Task: estimate the DFT (PBEsol) result for hexagonal Cu1 Ni5(112̄0) surface in P6̄m2 (7.4 Å film).
Answer: work function 4.57 eV